formula	symmetry	functional	result
HfRu3B	Pm-3m	r2SCAN	EFG Vzz (Hf) 0.00 ×10²¹ V/m²; EFG Vzz (Ru) -9.00 ×10²¹ V/m²; asymmetry parameter η of the Ru EFG tensor 0.00; absolute value of the nuclear quadrupole coupling constant of ruthenium 100 MHz; highest NQR transition frequency for Ru 30.0 MHz; EFG Vzz (B) 0.00 ×10²¹ V/m²
K2RhN2	P-3m1	r2SCAN	EFG Vzz (K) 1.74 ×10²¹ V/m²; asymmetry parameter η of the K EFG tensor 0.00; absolute value of the nuclear quadrupole coupling constant of potassium 2.53 MHz; highest NQR transition frequency for K 1.27 MHz; EFG Vzz (Rh) -6.85 ×10²¹ V/m²; asymmetry parameter η of the Rh EFG tensor 0.00
monoclinic Ti₂CoAs	P2₁/m	r2SCAN	EFG Vzz (Co) -3.02 ×10²¹ V/m²; asymmetry parameter η of the Co EFG tensor 0.07; absolute value of the nuclear quadrupole coupling constant of cobalt 30.6 MHz; highest NQR transition frequency for Co 6.56 MHz; EFG Vzz (As) 1.75 ×10²¹ V/m²; asymmetry parameter η of the As EFG tensor 0.57
tetragonal Sc₂NiPd	P4/mmm	r2SCAN	EFG Vzz (Sc) 0.21 ×10²¹ V/m²; asymmetry parameter η of the Sc EFG tensor 0.86; absolute value of the nuclear quadrupole coupling constant of scandium 1.12 MHz; highest NQR transition frequency for Sc 0.221 MHz; EFG Vzz (Ni) -0.53 ×10²¹ V/m²; asymmetry parameter η of the Ni EFG tensor 0.00
monoclinic K₂Mg₂O₃	P2₁/c	r2SCAN	EFG Vzz (K) 4.72 ×10²¹ V/m²; asymmetry parameter η of the K EFG tensor 0.71; absolute value of the nuclear quadrupole coupling constant of potassium 6.88 MHz; highest NQR transition frequency for K 3.72 MHz; EFG Vzz (Mg) 1.58 ×10²¹ V/m²; asymmetry parameter η of the Mg EFG tensor 0.23
tetragonal VMo₂Al	P4₂/mmc	r2SCAN	EFG Vzz (V) 3.50 ×10²¹ V/m²; asymmetry parameter η of the V EFG tensor 0.00; absolute value of the nuclear quadrupole coupling constant of vanadium 4.40 MHz; highest NQR transition frequency for V 0.944 MHz; EFG Vzz (Mo) 12.2 ×10²¹ V/m²; asymmetry parameter η of the Mo EFG tensor 0.18
monoclinic C₈H₈ClIO	P2₁/c	r2SCAN+rVV10	EFG Vzz (O) -16.8 ×10²¹ V/m²; asymmetry parameter η of the O EFG tensor 0.90; absolute value of the nuclear quadrupole coupling constant of oxygen 10.4 MHz; highest NQR transition frequency for O 2.80 MHz; EFG Vzz (I) 102 ×10²¹ V/m²; asymmetry parameter η of the I EFG tensor 0.03
CaY2Ag2Al7	R-3m	r2SCAN	EFG Vzz (Ca) 1.19 ×10²¹ V/m²; asymmetry parameter η of the Ca EFG tensor 0.00; absolute value of the nuclear quadrupole coupling constant of calcium 1.18 MHz; highest NQR transition frequency for Ca 0.252 MHz; EFG Vzz (Y) 2.48 ×10²¹ V/m²; asymmetry parameter η of the Y EFG tensor 0.00
cubic Li₄FeH₆	Im-3m	r2SCAN	EFG Vzz (Li) -0.37 ×10²¹ V/m²; asymmetry parameter η of the Li EFG tensor 0.00; absolute value of the nuclear quadrupole coupling constant of lithium 0.356 MHz; highest NQR transition frequency for Li 0.178 MHz; EFG Vzz (Fe) 0.00 ×10²¹ V/m²; EFG Vzz (H) 0.78 ×10²¹ V/m²
C16H16N2O	P-1	r2SCAN+rVV10	EFG Vzz (O) 24.6 ×10²¹ V/m²; asymmetry parameter η of the O EFG tensor 0.52; absolute value of the nuclear quadrupole coupling constant of oxygen 15.2 MHz; highest NQR transition frequency for O 4.37 MHz
tetragonal Mg₁₄NiMnO₁₆	P4/mmm	r2SCAN+U	EFG Vzz (Ni) 0.64 ×10²¹ V/m²; asymmetry parameter η of the Ni EFG tensor 0.00; absolute value of the nuclear quadrupole coupling constant of nickel 2.51 MHz; highest NQR transition frequency for Ni 1.26 MHz; EFG Vzz (Mn) -1.99 ×10²¹ V/m²; asymmetry parameter η of the Mn EFG tensor 0.00
tetragonal AcCuCl₄	I4₁/a	r2SCAN+rVV10	EFG Vzz (Cl) -6.74 ×10²¹ V/m²; asymmetry parameter η of the Cl EFG tensor 0.89; absolute value of the nuclear quadrupole coupling constant of chlorine 13.3 MHz; highest NQR transition frequency for Cl 7.49 MHz